Cr2ClF5 [C2] | r²SCAN+U | net magnetic moment μ 0.0 μB/atom
monoclinic Pb₂SiS₄ [No. 4] | PBE | net magnetic moment μ 0.0 μB/atom
trigonal La₂Yb₃Br₁₂ [No. 147] | PBE | net magnetic moment μ 0.0 μB/atom
La3SnC [Pm-3m] | BEEF-vdW | net magnetic moment μ 0.0 μB/atom
orthorhombic Gd₃CuO₆ [No. 36] | r2SCAN | net magnetic moment μ 1.9 μB/atom
cubic Ru₂TiIn [No. 225] | r2SCAN | net magnetic moment μ 0.0 μB/atom
BeMnF4 [I-42m] | r²SCAN+U | net magnetic moment μ 0.0 μB/atom
SrLu2O2F4 [P-3m1] | HSE06 | net magnetic moment μ 0.0 μB/atom
orthorhombic La₂CuNSe₂ [No. 72] | PBE | net magnetic moment μ 0.0 μB/atom
hexagonal Zr₃Rh₂IrSn₃ [No. 189] | r2SCAN | net magnetic moment μ 0.0 μB/atom
orthorhombic V₄IrPtB₄ [No. 71] | r2SCAN | net magnetic moment μ 0.0 μB/atom
monoclinic Ca₂CdTeO₆ [No. 14] | r2SCAN | net magnetic moment μ 0.0 μB/atom
rhombohedral LaYIr₃Si [No. 166] | r2SCAN | net magnetic moment μ 0.0 μB/atom
rhombohedral Cs₃W₂Br₉ [No. 160] | r²SCAN+rVV10 | net magnetic moment μ 0.0 μB/atom
monoclinic KFeCl₄ [No. 6] | r²SCAN+U+rVV10 | net magnetic moment μ 0.0 μB/atom
La2IrSi2 [Fdd2] | PBE | net magnetic moment μ 0.0 μB/atom